Simulation summary

Formula, Space group, System, Theory, Remark, Result
4H-SiC, P63mc, "S on C's site next to a vacancy of C, 4H polytype, charge +2, Cs symmetry, atom: the defect's S, with 4 Si as neighbours", PBEsol at r2SCAN's lattice, -, highest local vibrational mode (LVM) frequency with only this atom allowed to move 391 1/cm
shorted MIM capacitor with a wurtzite Al₀.₆₇Sc₀.₃₃N(0001) dielectric and Pt(111) electrodes, -, "t = 8 cation planes, chain-ordered alloy with zigzag chains of the less abundant cation, fcc Pt lattice-matched to the film by strain, abrupt single-domain model, 1 ML Nb replacing the outermost electrode plane at the top interface, P toward the top interface", PBEsol with a finer k-mesh on r2SCAN+rVV10 geometries, the same calculation in HSE06 missed its lab check; an electrode reconstructed, electron barrier Φe at the interface with negative bound polarization charge 1.52 eV; n-type Schottky barrier with polarisation pointing towards the interface 1.38 eV; p-type SBH (polarization away from the interface) 1.25 eV; hole SBH at the interface on the head side of the polarization vector 1.39 eV